Calculated properties

compound, symmetry, system, method, remark, result
triclinic Zr4Pt2NiPd, "P1, #1", "ordering with P1 symmetry, 67% of pairs unlike", DFT-PBEsol, -, N(E) within ~0.4 eV of EF 0.807 states/eV per atom; ΔE vs. Pm order -2.264 meV atom⁻¹
orthorhombic Zr2WReS8, "Pmm2, #25", shear strain of +4.5% between the [100] and [001] directions, r²SCAN+rVV10, -, N(E) within ~0.4 eV of EF 0.347 states/eV per atom; strain energy 5.597 meV atom⁻¹; τ_shear 2.017 GPa
Ti4PtNiAl6, Imm2, -0.5% biaxial strain in the (001) plane, DFT-r2SCAN, -, N(E) within ~0.4 eV of EF 0.653 states/eV per atom; strain energy 0.554 meV atom⁻¹; average of the two in-plane principal stresses (tension taken as positive) -1.233 GPa
orthorhombic BaTl2O4, "Cmcm, #63", +1.5% strain applied along the [001] axis, DFT-PBEsol, -, N(E) within ~0.4 eV of EF 0.254 states/eV per atom; strain energy 0.984 meV atom⁻¹; uniaxial stress (tension positive) 1.380 GPa
rhombohedral BaPb3, "R-3m, #166", +1.5% strain applied along the [0001] axis, DFT-PBEsol, -, N(E) within ~0.4 eV of EF 0.504 states/eV per atom; uniaxial stress (tension positive) 0.881 GPa
tetragonal RuIn2, "P4/mmm, #123", -, DFT-r2SCAN, -, N(E) within ~0.4 eV of EF 0.445 states/eV per atom; arithmetic mean of the Voigt and Reuss shear moduli 60.98 GPa; isotropic Young's modulus in the Voigt–Reuss–Hill (VRH) scheme 155.7 GPa; polycrystalline Poisson's ratio ν (Hill average) 0.277; longitudinal wave velocity of the polycrystalline aggregate 4.766 km/s; aggregate shear-wave velocity VS 2.648 km/s
monoclinic La6Sb3PSe2, "C2/m, #12", in the La6As3PSe2 lattice, DFT-r2SCAN, -, N(E) within ~0.4 eV of EF 0.324 states/eV per atom; arithmetic mean of the Voigt and Reuss shear moduli 42.38 GPa; isotropic Young's modulus in the Voigt–Reuss–Hill (VRH) scheme 109.9 GPa; polycrystalline Poisson's ratio ν (Hill average) 0.297; longitudinal wave velocity of the polycrystalline aggregate 4.711 km/s; aggregate shear-wave velocity VS 2.531 km/s
tetragonal ordered Pd5AuSe0.5S0.5, "I4/mmm, #139", -, mTASK, -, N(E) within ~0.4 eV of EF 0.567 states/eV per atom
HfTa2Pt2S10, C2/m, +3% biaxial strain in the (001) plane, DFT (LDA), -, N(E) within ~0.4 eV of EF 0.326 states/eV per atom
Y6As2P3Te, C2/m, -, DFT-PBEsol, -, N(E) within ~0.4 eV of EF 0.205 states/eV per atom; arithmetic mean of the Voigt and Reuss shear moduli 56.72 GPa; isotropic Young's modulus in the Voigt–Reuss–Hill (VRH) scheme 139.3 GPa; polycrystalline Poisson's ratio ν (Hill average) 0.228; longitudinal wave velocity of the polycrystalline aggregate 5.502 km/s; aggregate shear-wave velocity VS 3.267 km/s
SnTe2, Pa-3, started as pyrite, DFT (LDA), doubtful, N(E) within ~0.4 eV of EF 0.555 states/eV per atom
cubic LaAu7O12, "Im-3, #204", in the LaCu7O12 lattice, AM05, -, N(E) within ~0.4 eV of EF 0.236 states/eV per atom
C14 TiCr2, P63/mmc, -, DFT-HSE06, -, N(E) within ~0.4 eV of EF 0.441 states/eV per atom
hexagonal ordered InSb0.5As0.5, "P-6m2, #187", pressure: 1 GPa, DFT-r2SCAN, -, N(E) within ~0.4 eV of EF 0.408 states/eV per atom
tetragonal Fe3AlSiGe, "P4/mmm, #123", -, AM05, -, N(E) within ~0.4 eV of EF 0.679 states/eV per atom
trigonal NiAgB2Cl8, "P-3m1, #164", -, MGGAC, "doubtful: the average over energy may be far from the value at the Fermi level itself, and can even change the other way", N(E) within ~0.4 eV of EF 0.232 states/eV per atom
rhombohedral Zr3PO, "R-3, #148", "ordering with R-3 symmetry, 25% of pairs unlike", optPBE-vdW, -, N(E) within ~0.4 eV of EF 0.474 states/eV per atom
AlGa5N5As, P3m1, at 3 GPa, DFT-HSE06, -, N(E) within ~0.4 eV of EF 0.053 states/eV per atom
RhNiSi3Ge, Cm, -, DFT (LDA), "doubtful: the average over energy may be far from the value at the Fermi level itself, and can even change the other way", N(E) within ~0.4 eV of EF 0.277 states/eV per atom
orthorhombic WCo, "Pmma, #51", -, DFT-PBEsol, -, N(E) within ~0.4 eV of EF 0.903 states/eV per atom
monoclinic ordered TiReS3.5Te0.5, "Pm, #6", in the W2Re2S7Te lattice, r²SCAN+rVV10, -, N(E) within ~0.4 eV of EF 0.314 states/eV per atom
tetragonal NbW, "I41/amd, #141", -, vdW-DF3-opt2, -, N(E) within ~0.4 eV of EF 0.700 states/eV per atom
tetragonal ordered La2Ni3AuSi0.5Ge3.5, "I-42m, #121", (001)-plane biaxial strain: +1%, DFT-PBEsol, -, N(E) within ~0.4 eV of EF 0.565 states/eV per atom; strain energy 1.612 meV atom⁻¹; average of the two in-plane principal stresses (tension taken as positive) 1.552 GPa
tetragonal Sc5MnPd4, "P4/mmm, #123", FM, WC, -, N(E) within ~0.4 eV of EF 0.798 states/eV per atom; spin polarization around the Fermi energy -26.11 %
rhombohedral MoAl5, "R-3c, #167", -, DFT-PBEsol, -, N(E) within ~0.4 eV of EF 0.274 states/eV per atom; total energy with respect to the P321 structure 2.37 meV atom⁻¹
HfZr2VN4, C2, no spin, OFR2, -, N(E) within ~0.4 eV of EF 0.469 states/eV per atom
orthorhombic MnFePdNi, "Pmmm, #47", -, WC, -, N(E) within ~0.4 eV of EF 0.829 states/eV per atom; largest local magnetic moment (spin contribution) 3.341 Bohr magnetons
trigonal VHf3S4Te4, "P3m1, #156", shear strain of +3.6% between the [11-20] and [0001] directions, rVV10, -, N(E) within ~0.4 eV of EF 0.417 states/eV per atom; spin polarization around the Fermi energy 35.43 %; largest local magnetic moment (spin contribution) 1.384 Bohr magnetons; strain energy 0.723 meV atom⁻¹; τ_shear 0.230 GPa
tetragonal LaMn2Si2C, "P4/mmm, #123", AFM stacking of FM (001) layers, DFT-PBEsol, -, N(E) within ~0.4 eV of EF 0.710 states/eV per atom; largest local magnetic moment (spin contribution) 0.247 Bohr magnetons; ΔE vs. FM start 3.39 meV per Mn atom
rhombohedral CrBiS2, "R-3m, #166", -, r²SCAN+rVV10, -, N(E) within ~0.4 eV of EF 0.131 states/eV per atom; largest local magnetic moment (spin contribution) 2.867 Bohr magnetons
tetragonal Ba3Ni2O6, "I4/mmm, #139", "(100) in-plane biaxial strain of -2.4%, no out-of-plane cell relaxation", DFT-r2SCAN, -, N(E) within ~0.4 eV of EF 0.482 states/eV per atom; spin polarization around the Fermi energy 30.54 %; largest local magnetic moment (spin contribution) 0.919 Bohr magnetons; average of the two in-plane principal stresses (tension taken as positive) -6.480 GPa
orthorhombic W2Pt2AgAu, "Imma, #74", -, DFT (LDA), -, N(E) within ~0.4 eV of EF 0.425 states/eV per atom